Formula	Symmetry	System	Method	Remark	Result
AuIrBa2	R3m	-	DFT (PBEsol)	-	DOS within ~0.4 eV of EF 0.759 states/eV per atom
MnCaF6(100) slab	C2/m	3.9 Å thick	DFT (r2SCAN)	doubtful: the result may have an error that comes from the set-up or the analysis	maximum atom-resolved spin moment 2.516 μB
Cr2TiTeS5	Cm	-	rVV10	-	net spin moment 0.50 μB per atom
NiRu3ScY	R3m	-	DFT (r2SCAN)	-	V/N 16.3 Å3/atom
Ru2BaGe2	Fddd	neutral missing Ge atom, supercell of 30 atoms	DFT (PBEsol)	-	DOS within ~0.4 eV of EF 0.490 states/eV per atom
Re2VO8	P-3m1	-	r2SCAN+rVV10	-	volumetric mass density 5.570 g/cm3; mean distance to the closest neighbouring atom 1.768 angstrom; unit-cell parameter a 5.729 angstrom; lattice parameter c 5.783 angstrom; average distance between Re and its 4 nearest neighbours 1.748 angstrom
TaPd2Cu	P4/mmm	(110) surface, 8.0 Å film	DFT (PBEsol)	-	work function φ 4.63 eV
Nb3TiCN3	R3m	-	DFT (r2SCAN)	-	ΔEf -1.24 eV per atom
Ni3In	P63/mmc	Cd substituting for In, 1 in 6	HSEsol	doubtful	net spin magnetization integrated over the cell 10.61 μB
Al2CoFe	P4/mmm	(001) biaxial strain, ε∥ = +2.25%	PBEsol+DMFT	-	maximum PM-phase persistent d-shell moment 0.523 μB; max. d-shell μ_inst 1.699 μB
Ta3Nb4	I4/mmm	(110) surface, 9.3 Å film	r2SCAN+SOC	-	work function φ 4.72 eV
α-PbO2-type GeO2	Pbcn	Na substituting for Ge, 1 in 16	AM05	doubtful: it includes the strain energy of another functional's geometry	substitution energy 7.25 eV
MoWNbTa	F-43m	neutral missing Mo atom, 32-atom supercell, elemental reference states	DFT (r2SCAN)	-	E_f 3.31 eV
Au6CeSr2Ge6	Fmmm	-	DFT (r2SCAN)	-	ΔEf -0.51 eV per atom
In3Sc2Y2N7	R3m	neutral missing In atom (site 1 of 3), supercell of 42 atoms	vdW-DF-cx	doubtful: the moment doesn't fit the electron count, so bands are partly filled on this k-mesh	net spin magnetization integrated over the cell 1.711 μB; maximum atom-resolved spin moment 0.210 μB
NiCo3O8	R-3m	nanosheet, number of layers: 1	DFT (r2SCAN)	-	CBM depth below vacuum 7.85 eV
CdAt3	C2	I at the At position (site 1 of 4), site fraction 1/24	hybrid DFT (HSE06)	doubtful: it includes the strain energy of another functional's geometry	substitution energy 0.22 eV
AuPdTi	I4mm	-	DFT (PBEsol)	-	frequency of the lowest Γ-point optical mode (negative values denote imaginary frequencies) 136.0 cm-1
AgAuMg2	P4/mmm	neutral missing Mg atom, 32-atom supercell, elemental reference states	SevenNet-0 (machine-learned potential)	doubtful: it relaxed to a cell whose proportions differ from the given one's by over 8%	E_f 1.18 eV
NiMg2Te3	P6_322	-	DFT (LDA)	not the ground state; doubtful	DOS within ~0.4 eV of EF 0.494 states/eV per atom
MoNbS2Se2	Cm	nanosheet, 2-layer slab	r2SCAN+D3(BJ)-ATM	doubtful	work function φ 5.72 eV
CrTi3C2N2	P4mm	B substituting for C (next to 1 Cr and 5 Ti), 1 in 8	DFT (PBEsol)	-	DOS within ~0.4 eV of EF 0.322 states/eV per atom; net spin magnetization integrated over the cell 0.098 μB; maximum atom-resolved spin moment 1.917 μB
Sn4Zn2Sr3	C2/m	Ge at the Sn position (3-fold site), site fraction 1/12	DFT (PBEsol)	-	unit-cell parameter a 11.91 angstrom; cell length b 4.632 angstrom; lattice parameter c 9.000 angstrom; doped-site bond distance d_avg, averaged over the 3 nearest neighbours 2.741 angstrom; relative change in volume per atom -1.090 %
Zn4Au5Ge(101) slab	P4/mmm	12.5 Å thick	vdW-DF	-	work function φ 4.30 eV
Sr2MgAg3Bi4	P-4m2	neutral Ag vacancy (4-fold site), 30-atom cell	hybrid DFT (HSE06)	-	DOS within ~0.4 eV of EF 0.142 states/eV per atom
MgBa3Ge2(010) slab	Ibam	7.7 Å thick	HISS	-	valence band maximum below the vacuum level 1.94 eV
Rb2CaSn2Se4	C2/m	-	DFT (r2SCAN)	-	calculated band gap 0.98 eV
Fe3C-type Pt3Si(001) slab	-	5.5 Å thick	DFT (PBEsol)	-	surface energy γ 1.96 J/m2
HgZn3STe3	Amm2	(010) surface, 8.5 Å film	DFT (r2SCAN)	-	CBM depth below vacuum 4.81 eV
InFe4Ta	F-43m	neutral missing In atom, supercell of 24 atoms	hybrid DFT (HSE06)	-	DOS within ~0.4 eV of EF 0.478 states/eV per atom; spin polarization around the Fermi energy -39.61 %; net spin magnetization integrated over the cell 36.96 μB; maximum atom-resolved spin moment 2.920 μB
CaSnO3	-	(110) film, about 12 Å thick (on the ordered crystal's own axes)	MS1	-	CBM depth below vacuum 3.71 eV
WRh3	P63/mmc	Sn substituting for W, 16.7% Sn	DFT (r2SCAN)	-	unit-cell parameter a 5.475 angstrom; lattice parameter c 4.375 angstrom; doped-site bond distance d_avg, averaged over the 12 nearest neighbours 2.764 angstrom; relative change in volume per atom 1.108 %